DFT results

With PBE, we obtain for a (10$\bar{1}$0)-oriented delafossite PdCoO$_2$ surface in R$\bar{3}$m, rhombohedral (5.0 Å film) a surface formation energy of 1.43 J m⁻². With PBE, we obtain for a (110)-oriented ordered Zr$_{0.5}$Ti$_{0.5}$O$_2$ surface in Pmc2$_1$, orthorhombic (3.6 Å film) (remark: doubtful: it includes the strain energy of another functional's geometry) a surface formation energy of 0.41 J m⁻². With PBEsol, we obtain for a (010)-oriented HfZr$_2$N$_3$ surface in Immm, orthorhombic (4.5 Å film) a surface formation energy of 1.68 J m⁻². With PBE, we obtain for the (010) surface of TiVSi2 in Cmmm (4.2 Å film) (remark: doubtful: it includes the strain energy of another functional's geometry) a surface formation energy of 1.19 J m⁻². With MACE-MPA-0 (machine-learned potential), we obtain for a (11$\bar{2}$0)-oriented ordered Mg$_{0.5}$Zn$_{0.5}$Se surface in P3m1, trigonal (8.3 Å film) a surface formation energy of 0.35 J m⁻². Calculations on a (11$\bar{2}$0)-oriented Si$_2$CGe surface in R3m, rhombohedral (6.7 Å film) with PBEsol (remark: doubtful: the cells may differ in a second way, such as a distortion that only some of them made, so their differences needn't come from the stated change) yield a surface formation energy of 0.74 J m⁻². With LDA, we obtain for a (11$\bar{2}$0)-oriented GaAlAsSb surface in P3m1, trigonal (6.3 Å film) (remark: doubtful: it includes the strain energy of another functional's geometry) a surface formation energy of 0.64 J m⁻². With optB88-vdW, we obtain for a (110)-oriented half-Heusler LuPtBi surface (11.8 Å film) (remark: doubtful: it includes the strain energy of another functional's geometry) a surface formation energy of 1.15 J m⁻². Calculations on a (100)-oriented β-tin-type InSb surface (8.7 Å film) with PBEsol+D3(BJ) (remark: doubtful: it includes the strain energy of another functional's geometry) yield a surface formation energy of 0.80 J m⁻². With MACE-MPA-0 (machine-learned potential), we obtain for a (10$\bar{1}$0)-oriented NbAl$_5$ surface in P6$_3$22, hexagonal (8.7 Å film) a surface formation energy of 1.92 J m⁻². With EAM (force field), we obtain for a (0001)-oriented D019 WCo$_3$ surface in P6$_3$/mmc, hexagonal (6.1 Å film) a surface formation energy of 1.95 J m⁻². With SevenNet-0 (machine-learned potential), we obtain for a (10$\bar{1}$1)-oriented TiO$_2$ surface in P6$_2$22, hexagonal (3.9 Å film) a surface formation energy of 0.55 J m⁻². Experimentally, TiO2 (rutile, P42/mnm) has a mean surface energy of 2.2 J/m² (calorimetry).